DFT results

When monoclinic Ba2CuAs2O8 (No. 12) is calculated with Boltzmann equation in r2SCAN+U, the off-diagonal share of the phonon thermal conductivity at 300 K in an r2SCAN+U BTE calculation is 10.00 % and the mean relative phonon linewidth at 300 K (BTE, r2SCAN+U) is 3.10 %.